{"formula": "inward H diffusion at stepped Mo(321)", "case": "1.8 H/nm², most stable surface site → most stable subsurface site within the top 2.15 Å, no tunneling correction", "xc": "BEEF-vdW + harmonic transition-state theory on rescaled rev-vdW-DF2 geometries and vibrations", "decimal logarithm of the rate constant k in reciprocal seconds at 200 °C": -3.2, "decimal logarithm of the rate constant k in reciprocal seconds at 300 °C": -0.4, "decimal logarithm of the rate constant k in reciprocal seconds at 400 °C": 1.6}
{"formula": "HfO₂ in the monoclinic P21/c phase with cation-site fractions of 6.25% Gd and 3.12% Ce and a compensating O-site vacancy fraction of 1.56%", "case": "cell and ions relaxed to zero stress, single Hf₂₉Gd₂CeO₆₃ SQS cell", "xc": "HSE06 on r²SCAN+rVV10 geometries", "remark": "not checked against measurements", "relative energy with respect to the ferroelectric Pca2_1 phase [meV per formula unit]": -44.3}
{"formula": "dissociation step *CC(O)CHCO → *CHC(C)O + *CO on the (211) facet of Rh", "xc": "optB88-vdW//rev-vdW-DF2", "remark": "not checked against measurements", "ΔrE for separately adsorbed species [eV]": -0.77}
{"formula": "pristine TiN(100)", "case": "reaction Ru(EtCp)(dmpd) → Ru(EtCp)* + dmpd* (Ru(EtCp)(dmpd) = (2,4-dimethylpentadienyl)(ethylcyclopentadienyl)ruthenium) at a full inhibitor layer of trimethoxy(propyl)silane (bound by Si(nPr)(OMe)3 → SiC5H13O2* + CH3O*; 1.7 per nm²), A = 1.78 nm² per cell", "xc": "r²SCAN+rVV10", "remark": "not checked against measurements; a structure isn't fully relaxed; from a constrained structure, not a true saddle", "saddle-point energy relative to the isolated reactants [eV]": 4.53, "inhibitor-induced shift in transition-state energy (inhibited minus uninhibited surface, each at its best site) [eV]": 4.44}
{"formula": "wurtzite-phase Al₀.₆₇Sc₀.₃₃N (0001) layer between two grounded Zr-terminated ZrN (111) contacts", "case": "thickness 8 cation layers, zigzag-chain ordering of the minority cation, B1-ZrN strained to the film's in-plane lattice, single domain, abrupt interfaces, P pointing from the first layer to the last", "xc": "r²SCAN+rVV10", "remark": "not checked against measurements", "plane-resolved DOS at E = EF in cation plane no. 1 [per eV per cation]": 0.052, "plane-resolved DOS at E = EF in cation plane no. 2 [per eV per cation]": 0.0059, "plane-resolved DOS at E = EF in cation plane no. 3 [per eV per cation]": 0.0010, "plane-resolved DOS at E = EF in cation plane no. 4 [per eV per cation]": 0.00018, "plane-resolved DOS at E = EF in cation plane no. 5 [per eV per cation]": 0.00021, "plane-resolved DOS at E = EF in cation plane no. 6 [per eV per cation]": 0.0010}
{"formula": "wurtzite GaN containing 50 at.% scandium relative to total cations", "case": "(0001) film, -2% biaxial strain, Ga₂₄Sc₂₄N₄₈ SQS cell, homogeneous polarization switching via the h-BN-like structure", "xc": "r2SCAN meta-GGA", "Ps along c (ΔP/2) [μC/cm2]": 115.6}
{"formula": "a-InGaZnO (In:Ga:Zn = 5:1:6)", "case": "O atom (bonded to 1 In, 1 Ga and 2 Zn; 2.84 Å from the defect) at an O vacancy holding one H (charge +1; as H on metal; the missing O was bonded to 1 In, 1 Ga and 2 Zn; nearest metals Zn at 1.9 Å, In at 2.0 Å, Ga at 2.9 Å, Zn at 3.5 Å and Zn at 3.6 Å)", "xc": "HSE06 on r²SCAN geometries", "remark": "such values missed their lab check; a learned potential made the glass; includes a lasting rearrangement of the glass", "nuclear quadrupole coupling constant C_Q of ¹⁷O [MHz]": 1.76}
{"formula": "gas-phase dissociative electron attachment e⁻ + InMeF(dmp) → InMeF + dmp⁻", "case": "dmp: 3-dimethylaminopropyl", "xc": "ωB97M-V//ωB97X-D3(BJ)", "remark": "not checked against measurements", "Eth (thermochemical, 0 K) [eV]": 3.35}
{"formula": "gaseous TaCl4Br", "xc": "PBE0-D3(BJ)", "permanent dipole moment [D]": 0.24, "ε_HOMO [eV]": -8.76, "calculated E_gap (HOMO-LUMO) [eV]": 5.08, "zero-point vibrational correction [kJ/mol]": 16.0, "absolute entropy at 298 K (standard state) [J/(mol K)]": 418, "calculated harmonic wavenumber of the strongest IR absorption band [1/cm]": 370}
{"formula": "substitutional Cl on Cu sites at the θ-CuAl₂ (101)[010] symmetric tilt boundary", "case": "segregant areal density 1.08 nm^-2", "xc": "RPBE", "remark": "not checked against measurements; a lower structure of the clean boundary exists", "segregation energy at the most favourable site relative to the corresponding bulk CuAl₂ site, negative if bound [eV]": -1.33}
{"formula": "methylated amorphous SiO2 (a model of SiOCH), with 2.8 Si-CH3 and 1.4 OH per nm²", "case": "tricarbonyl(1,3-cyclohexadiene)ruthenium adsorbed on a full inhibitor layer of butylphosphonic acid (bound by BuPO3H2 + OH* → PC4H10O3* + H2O; 0.7 per nm²), 1.45 nm² cell", "xc": "transition-state theory on HSE06-D3(BJ)//r²SCAN+rVV10", "remark": "not checked against measurements; one patch of a glass that a learned potential made; the slab may have a lower form; with estimated vibrations", "Arrhenius activation energy of molecular desorption at 250 °C [eV]": 0.63, "common logarithm of k_des in s⁻¹ for the molecularly adsorbed species leaving intact at 150 °C": 10.5, "common logarithm of k_des in s⁻¹ for the molecularly adsorbed species leaving intact at 250 °C": 12.0, "common logarithm of k_des in s⁻¹ for the molecularly adsorbed species leaving intact at 350 °C": 12.9}
{"formula": "OH adlayer on the Co/Si-terminated CoSi₂(110) surface", "case": "in-plane cell area 1.21 nm²", "xc": "RPBE//rev-vdW-DF2", "remark": "not checked against measurements; the surface itself rearranges; at best metastable in rev-vdW-DF2; may be far too high, as forms that rebuild the surface were set aside", "average formation energy per adsorbate at a coverage of 14.8 nm⁻², relative to gas-phase H₂O and H₂ [eV]": -0.20}
{"formula": "the gas-phase reaction Sn(NEtMe)4 + HF → SnF(NEtMe)3 + HNEtMe", "xc": "r²SCAN-D4//PBE0-D3(BJ)", "remark": "not checked against measurements", "enthalpy of reaction at 298 K [kJ/mol]": -83.4}
{"formula": "V_Zn–H complex near the a-Al₂O₃/a-InGaZn₄O₇ interface", "case": "2.4 Å into the a-InGaZn₄O₇ from interface 1", "xc": "HISS", "remark": "one site in one model; a metastable level in HSE06; the same calculation in HSE06 missed its lab check", "+1/0 CTL referenced to the VBM of amorphous InGaZn₄O₇ [eV]": 1.56, "0/-1 CTL referenced to the VBM of amorphous InGaZn₄O₇ [eV]": 1.43}
{"formula": "the gas-phase dissociative electron attachment e⁻ + SbHF → SbH + F⁻", "xc": "PBE0-D3(BJ)//ωB97X-D3(BJ)", "remark": "not checked against measurements", "Eth (thermochemical, 0 K) [eV]": 0.88}
{"formula": "an adlayer of Me-amd on Ru(10-15)", "case": "1.35 nm² cell, Me-amd: N,N'-dimethylacetamidinate", "xc": "rev-vdW-DF2", "remark": "not checked against measurements; at best metastable in rev-vdW-DF2; a forced packing, past saturation", "adsorbate formation energy, averaged over all adsorbates at 5.9/nm², with respect to CH₄(g), NH₃(g) and H₂(g) [eV]": 5.08}